thallium tin bromide (Tl5Sn3Br12) (P-62m, hexagonal) | r2SCAN+rVV10 | formation energy: -0.86 eV per atom
rubidium lanthanum neptunium oxide (Rb3La3NpO8) (R-3m, rhombohedral) | r2SCAN meta-GGA | formation energy: -2.97 eV per atom